DFT results

Task: estimate the MACE-MPA-0+D3(BJ) (machine-learned potential) result for Cs3AgO (space group P63/mmc, hexagonal).
Answer: lowest optical-branch frequency at the BZ center (negative for an imaginary mode) 22.96 cm-1

Q: What does r²SCAN+rVV10 give for akimotoite (MgSiO3) (space group R-3) (-2% uniaxial strain along [0001])?
A: The lowest optical-branch frequency at the BZ center (negative for an imaginary mode) is 306.0 cm-1.

Q: What does AM05 give for a sheet of MoSeTe (+2.4% biaxial strain in its plane)?
A: The lowest optical-branch frequency at the BZ center (negative for an imaginary mode) is 132.4 cm-1.

Task: estimate the r2SCAN result for GaAl2AsSb2 (space group Imm2, orthorhombic) (at p = 6 GPa).
Answer: lowest optical-branch frequency at the BZ center (negative for an imaginary mode) 60.37 cm-1

Task: estimate the r²SCAN+D3(BJ)-ATM result for In3AlP4 (space group P-43m, cubic).
Answer: lowest optical-branch frequency at the BZ center (negative for an imaginary mode) 69.11 cm-1

Q: What does PBE give for C11Si (space group Cm, monoclinic)?
A: The lowest optical-branch frequency at the BZ center (negative for an imaginary mode) is 317.8 cm-1.

Task: estimate the PET-MAD-S 1.6 (machine-learned potential) result for HfZr (space group P-6m2, hexagonal).
Answer: lowest optical-branch frequency at the BZ center (negative for an imaginary mode) 87.84 cm-1

Q: What does PET-MAD-S 1.6 (machine-learned potential) give for Mo6AlGe (space group Pm-3)?
A: The lowest optical-branch frequency at the BZ center (negative for an imaginary mode) is 141.5 cm-1.

Task: estimate the PBEsol result for Li5NCl2 (space group R-3m, rhombohedral) (-0.75% strain applied along the [1-100] axis).
Answer: lowest optical-branch frequency at the BZ center (negative for an imaginary mode) 103.8 cm-1, orientationally averaged electronic relative permittivity εr,∞ 3.732 and n∞ (orientational average) 1.932

Task: estimate the PBE result for NbSi2 (space group I4/mmm, tetragonal) (at the lattice parameters of MoSi2).
Answer: lowest optical-branch frequency at the BZ center (negative for an imaginary mode) 302.4 cm-1

Q: What does PET-OMAD-S (machine-learned potential) give for Ga2ScB3P6 (space group P3m1, trigonal)?
A: The lowest optical-branch frequency at the BZ center (negative for an imaginary mode) is -55.24 cm-1.

Q: What does WC give for VTeF2 (space group P4/mmm) (remark: not the ground state)?
A: The lowest optical-branch frequency at the BZ center (negative for an imaginary mode) is 61.81 cm-1.

Q: What does PET-OMat-S (machine-learned potential) give for Al2AsSb (space group P-4m2, tetragonal) (at the lattice parameters of Ga2AsSb)?
A: The lowest optical-branch frequency at the BZ center (negative for an imaginary mode) is 78.42 cm-1.

Q: What does PBEsol give for YH2F (space group P4/mmm, tetragonal) (remark: doubtful)?
A: The lowest optical-branch frequency at the BZ center (negative for an imaginary mode) is -231.5 cm-1.

Q: What does rigid-ion Morse (force field) give for Mg4MnO5 (space group I4/mmm, tetragonal)?
A: The lowest optical-branch frequency at the BZ center (negative for an imaginary mode) is 129.1 cm-1.

Q: What does LDA give for WCo2Al (space group P4/mmm, tetragonal)?
A: The lowest optical-branch frequency at the BZ center (negative for an imaginary mode) is 158.7 cm-1.

Task: estimate the MEAM (force field) result for CoNiAl2 (space group P4/mmm, tetragonal) (at p = 4 GPa) (remark: doubtful: it relaxed to a cell whose proportions differ from the given one's by over 8%).
Answer: lowest optical-branch frequency at the BZ center (negative for an imaginary mode) 150.6 cm-1

Q: What does PET-OMat-S (machine-learned potential) give for hcp Ru (space group P63/mmc) (+1% biaxial strain in the (0001) plane)?
A: The lowest optical-branch frequency at the BZ center (negative for an imaginary mode) is 190.9 cm-1.

Task: estimate the MACE-MPA-0 (machine-learned potential) result for VHI (space group P63/mmc, hexagonal).
Answer: lowest optical-branch frequency at the BZ center (negative for an imaginary mode) -195.6 cm-1

Task: estimate the PBEsol result for Rb4Br3Cl (space group Im-3m, cubic).
Answer: lowest optical-branch frequency at the BZ center (negative for an imaginary mode) 25.01 cm-1, orientationally averaged electronic relative permittivity εr,∞ 2.935, n∞ (orientational average) 1.713 and birefringence n∥ − n⊥ relative to the optic axis 0.000

Task: estimate the PET-OMat-S (machine-learned potential) result for MgY2NiAg (space group Cmmm, orthorhombic).
Answer: lowest optical-branch frequency at the BZ center (negative for an imaginary mode) 61.39 cm-1

Task: estimate the PBEsol result for a free-standing 2D crystal of MgI2 (uniaxial strain of +0.8% in the sheet plane, transverse to the shortest primitive vector).
Answer: lowest optical-branch frequency at the BZ center (negative for an imaginary mode) 62.23 cm-1

Q: What does PBEsol give for a sheet of MoSe2 (+1.2% uniaxial strain in its plane, at right angles to a shortest lattice vector)?
A: The lowest optical-branch frequency at the BZ center (negative for an imaginary mode) is 166.6 cm-1.

Q: What does PET-OMat-S (machine-learned potential) give for Ta3Ag3Sn2 (space group P4mm, tetragonal)?
A: The lowest optical-branch frequency at the BZ center (negative for an imaginary mode) is 59.23 cm-1.

Q: What does PBE give for LaCu2InO4 (space group C2/m, monoclinic) (under biaxial strain of +1% in the (001) plane)?
A: The lowest optical-branch frequency at the BZ center (negative for an imaginary mode) is 70.44 cm-1.

Q: What does rev-vdW-DF2 give for Ge2SSe (space group Pmn21)?
A: The lowest optical-branch frequency at the BZ center (negative for an imaginary mode) is 35.44 cm-1.

Task: estimate the PBEsol result for HfZrO4 (space group P-4m2, tetragonal).
Answer: lowest optical-branch frequency at the BZ center (negative for an imaginary mode) 98.33 cm-1, orientationally averaged electronic relative permittivity εr,∞ 5.365, n∞ (orientational average) 2.316 and birefringence n∥ − n⊥ relative to the optic axis -0.115

Q: What does PET-OMat-S+D3(BJ) (machine-learned potential) give for 4H-ZnS (space group P63mc) (+1.6% biaxial strain in the (0001) plane, other dimensions held)?
A: The lowest optical-branch frequency at the BZ center (negative for an imaginary mode) is 58.02 cm-1.

Task: estimate the SevenNet-l3i5 (machine-learned potential) result for TaNbC2 (space group P-6m2, hexagonal) (under biaxial strain of +0.8% in the (0001) plane).
Answer: lowest optical-branch frequency at the BZ center (negative for an imaginary mode) 143.0 cm-1

Task: estimate the SevenNet-l3i5 (machine-learned potential) result for cubic CsLiMoO4.
Answer: lowest optical-branch frequency at the BZ center (negative for an imaginary mode) -75.09 cm-1

Q: What does GFN1-xTB (tight binding) give for InN (space group F-43m, cubic) (-4.5% biaxial strain parallel to (001), zero out-of-plane strain)?
A: The lowest optical-branch frequency at the BZ center (negative for an imaginary mode) is 470.0 cm-1.

Task: estimate the PET-OMat-S (machine-learned potential) result for RbMo2O6 (space group Fd-3m).
Answer: lowest optical-branch frequency at the BZ center (negative for an imaginary mode) -985.4 cm-1